Simulation summary

We ran MS-B86bl on InPS2Se2 [P1] and found that its calculated widest gap near the Fermi level is 2.512 eV and its calculated gap between filled and empty levels is 2.512 eV. When the (100) surface plane of Ba4PBiO [I4mm, No. 107] (7.7 Å thick layer) is calculated with HSE06, the calculated band gap is 0.00 eV. When AuAg4In [C2/m, No. 12] is calculated with PBEsol, the lowest optical phonon at the zone centre (negative if imaginary) is 67.71 cm⁻¹. When the (100) surface plane of La2Fe2O3S2 [I4/mmm, No. 139] (7.9 Å thick layer) is calculated with PBEsol, the net moment is 0.59 μB/atom. When a neutral cobalt-on-aluminum antisite (Co_Al) (11-fold site) in NbCoAl5 [P4/mmm, No. 123] (supercell size: 28 atoms) is calculated with PBEsol, the density of states within about 0.4 eV of the Fermi level is 0.448 states/eV per atom. When Mg2Hg4S2TeSe3 [P1] is calculated with PBEsol, the shear modulus (Hill average) is 14.55 GPa, the Young's modulus (Hill average) is 39.76 GPa, the highest zone-centre vibration of the computed cell is 339.7 cm⁻¹, the energy of mixing from MgHg2STe2 and MgHg2SSe2 in the Cm structure is -2.694 meV/atom, the Poisson's ratio (Hill average) is 0.366 and the longitudinal speed of sound in a polycrystal is 3.278 km/s. We ran r²SCAN+D3(BJ) on an ultrathin sheet of TaTe3 [P21/m, No. 11] (1L nanosheet) and found that its mean distance to the nearest neighbour is 2.854 Å, its height between the outermost atoms is 7.541 Å, its lattice constant a is 3.707 Å and its lattice constant b is 13.28 Å. We ran SevenNet-0 (machine-learned potential) on Zr4C2NO [Cmmm, No. 65] and found that its shear modulus (Hill average) is 103.3 GPa, its Young's modulus (Hill average) is 269.2 GPa, its highest zone-centre vibration of the computed cell is 572.0 cm⁻¹, its energy of mixing from Zr4C3O and Zr4N3O in the Cmmm structure is -23.47 meV/atom, its Poisson's ratio (Hill average) is 0.303 and its longitudinal speed of sound in a polycrystal is 7.335 km/s. When TlAgMnSnBr6 [R3, No. 146] is calculated with PET-OMat-S (machine-learned potential), the volume is 32.1 Å³/atom. We ran r²SCAN on a substitutional nickel impurity at the copper site (Ni_Cu) in AuCu3 [P63/mmc, No. 194] (1 in every 18 substituted) (remark: doubtful) and found that its substitution energy is 0.17 eV. When the (100) surface plane of In2AlAsSb2 [I-4m2, No. 119] (6.6 Å thick layer) is calculated with PBEsol+D3(BJ) (remark: doubtful: it includes the strain energy of another functional's geometry), the surface energy is 0.81 J/m2. When a sheet of NbMoSe4 [C2/m] (3 layers) is calculated with HSE06+D3(BJ), the density of states within about 0.2 eV of the Fermi level is 0.396 states/eV per atom. When a film with its surfaces parallel to the (100) planes of Ir2CoNi (~7 Å thick, outermost Co replaced by Fe) is calculated with PBEsol, the work function is 5.23 eV. We ran PBEsol on the (10-10) surface of Sc3RuAl3Sn2 [P-62m] (6.0 Å film) and found that its work function is 3.95 eV. We ran OFR2 on a neutral O interstitial in MgScZr [P4/nmm] (24-atom cell) and found that its density of states within about 0.4 eV of the Fermi level is 0.902 states/eV per atom. When the (100) surface plane of CaMgIn [P4/nmm, No. 129] (4.4 Å thick layer) is calculated with r²SCAN+SOC, the work function is 3.26 eV.